DFT results

According to r2SCAN+rVV10, amorphous Hf54Zr26Al15La5 oxide (remark: a learned potential made the glass) has a harmonic c_V at 100 K of 0.135 kJ/(kg K), a harmonic c_V at 150 K of 0.205 kJ/(kg K), a harmonic c_V at 200 K of 0.262 kJ/(kg K), a harmonic c_V at 250 K of 0.304 kJ/(kg K), a harmonic c_V at 300 K of 0.336 kJ/(kg K) and a harmonic c_V at 400 K of 0.376 kJ/(kg K).
According to r2SCAN+rVV10, amorphous Al60Sr40 oxide (remark: a learned potential made the glass) has a harmonic c_V at 500 K of 0.690 kJ/(kg K) and a harmonic c_V at 600 K of 0.719 kJ/(kg K).
At the r2SCAN+rVV10 level, amorphous As₄₅Ge₂₀Se₃₅ (remark: a learned potential made the glass) shows a harmonic c_V at 100 K of 0.220 kJ/(kg K), a harmonic c_V at 150 K of 0.268 kJ/(kg K), a harmonic c_V at 200 K of 0.291 kJ/(kg K), a harmonic c_V at 250 K of 0.303 kJ/(kg K), a harmonic c_V at 300 K of 0.311 kJ/(kg K) and a harmonic c_V at 400 K of 0.318 kJ/(kg K).
At the r2SCAN+rVV10 level, amorphous Si–B–N–H (16 at.% Si, 36 at.% B, 27 at.% N and 21 at.% H, ρ = 2.786 g/cm³) (remark: a learned potential made the glass; the glass is under strong stress) shows a harmonic c_V at 100 K of 0.161 kJ/(kg K), a harmonic c_V at 150 K of 0.337 kJ/(kg K), a harmonic c_V at 200 K of 0.523 kJ/(kg K), a harmonic c_V at 250 K of 0.703 kJ/(kg K), a harmonic c_V at 300 K of 0.866 kJ/(kg K) and a harmonic c_V at 400 K of 1.13 kJ/(kg K).
According to r2SCAN+rVV10, amorphous As₂₂Sb₃₄Se₄₄ (remark: a learned potential made the glass) has a harmonic c_V at 100 K of 0.202 kJ/(kg K), a harmonic c_V at 150 K of 0.234 kJ/(kg K), a harmonic c_V at 200 K of 0.248 kJ/(kg K), a harmonic c_V at 250 K of 0.255 kJ/(kg K), a harmonic c_V at 300 K of 0.259 kJ/(kg K) and a harmonic c_V at 400 K of 0.263 kJ/(kg K).
At the r2SCAN+rVV10 level, amorphous Zr₀.₆₁Si₀.₃₉O₂ (remark: a learned potential made the glass) shows a harmonic c_V at 100 K of 0.200 kJ/(kg K), a harmonic c_V at 150 K of 0.312 kJ/(kg K), a harmonic c_V at 200 K of 0.402 kJ/(kg K), a harmonic c_V at 250 K of 0.471 kJ/(kg K), a harmonic c_V at 300 K of 0.525 kJ/(kg K) and a harmonic c_V at 400 K of 0.599 kJ/(kg K).
At the DFT (r2SCAN) level, amorphous Fe85B10C5 (remark: a learned potential made the glass; some cells are partly ordered) shows a harmonic c_V at 100 K of 0.238 kJ/(kg K), a harmonic c_V at 150 K of 0.334 kJ/(kg K), a harmonic c_V at 200 K of 0.390 kJ/(kg K), a harmonic c_V at 250 K of 0.424 kJ/(kg K), a harmonic c_V at 300 K of 0.445 kJ/(kg K) and a harmonic c_V at 400 K of 0.470 kJ/(kg K).
According to r2SCAN+rVV10, amorphous Sn₀.₆₄Ga₀.₂₇Mg₀.₀₉O₁.₇₇₅ (remark: a learned potential made the glass) has a harmonic c_V at 100 K of 0.167 kJ/(kg K), a harmonic c_V at 150 K of 0.254 kJ/(kg K), a harmonic c_V at 200 K of 0.322 kJ/(kg K), a harmonic c_V at 250 K of 0.374 kJ/(kg K), a harmonic c_V at 300 K of 0.413 kJ/(kg K) and a harmonic c_V at 400 K of 0.462 kJ/(kg K).
At the DFT (r2SCAN) level, amorphous Co₆₅Cr₂₃Hf₁₂ (remark: a learned potential made the glass) shows a harmonic c_V at 500 K of 0.338 kJ/(kg K) and a harmonic c_V at 600 K of 0.341 kJ/(kg K).
At the r2SCAN+rVV10 level, amorphous Al₀.₃₈Hf₀.₃₂Sc₀.₁₆Ta₀.₁₄O₁.₈ (remark: a learned potential made the glass) shows a harmonic c_V at 500 K of 0.470 kJ/(kg K) and a harmonic c_V at 600 K of 0.490 kJ/(kg K).
At the r2SCAN+rVV10 level, amorphous Si–C–H (61 at.% Si, 5 at.% C and 34 at.% H, ρ = 2.059 g/cm³) (remark: a learned potential made the glass; the alloy has partly unmixed) shows a harmonic c_V at 100 K of 0.354 kJ/(kg K), a harmonic c_V at 150 K of 0.539 kJ/(kg K), a harmonic c_V at 200 K of 0.683 kJ/(kg K), a harmonic c_V at 250 K of 0.790 kJ/(kg K), a harmonic c_V at 300 K of 0.869 kJ/(kg K) and a harmonic c_V at 400 K of 0.976 kJ/(kg K).
At the r2SCAN+rVV10 level, amorphous Ti₀.₅₃Al₀.₄₇O₁.₇₆₅ (remark: a learned potential made the glass) shows a harmonic c_V at 100 K of 0.228 kJ/(kg K), a harmonic c_V at 150 K of 0.390 kJ/(kg K), a harmonic c_V at 200 K of 0.526 kJ/(kg K), a harmonic c_V at 250 K of 0.634 kJ/(kg K), a harmonic c_V at 300 K of 0.716 kJ/(kg K) and a harmonic c_V at 400 K of 0.826 kJ/(kg K).
According to DFT (r2SCAN), amorphous B₁₄Fe₇₇Ni₉ (remark: a learned potential made the glass; some cells are partly ordered) has a harmonic c_V at 500 K of 0.476 kJ/(kg K) and a harmonic c_V at 600 K of 0.483 kJ/(kg K).
At the r2SCAN+rVV10 level, glassy Y$_{2}$O$_{3}$/B$_{2}$O$_{3}$-doped SiO$_{2}$ (10.2 mol% Y$_{2}$O$_{3}$ and 2.8 mol% B$_{2}$O$_{3}$) (remark: a learned potential made the glass) shows a harmonic c_V at 500 K of 0.841 kJ/(kg K) and a harmonic c_V at 600 K of 0.893 kJ/(kg K).
At the r2SCAN+rVV10 level, amorphous Si₀.₅₇Al₀.₁₆Mg₀.₁₆Sr₀.₁₁O₁.₆₅ (remark: a learned potential made the glass) shows a harmonic c_V at 100 K of 0.262 kJ/(kg K), a harmonic c_V at 150 K of 0.406 kJ/(kg K), a harmonic c_V at 200 K of 0.525 kJ/(kg K), a harmonic c_V at 250 K of 0.622 kJ/(kg K), a harmonic c_V at 300 K of 0.701 kJ/(kg K) and a harmonic c_V at 400 K of 0.818 kJ/(kg K).
At the r2SCAN+rVV10 level, amorphous Si–C–N–H (35 at.% Si, 11 at.% C, 33 at.% N and 21 at.% H, ρ = 2.278 g/cm³) (remark: a learned potential made the glass) shows a harmonic c_V at 100 K of 0.199 kJ/(kg K), a harmonic c_V at 150 K of 0.366 kJ/(kg K), a harmonic c_V at 200 K of 0.526 kJ/(kg K), a harmonic c_V at 250 K of 0.670 kJ/(kg K), a harmonic c_V at 300 K of 0.794 kJ/(kg K) and a harmonic c_V at 400 K of 0.984 kJ/(kg K).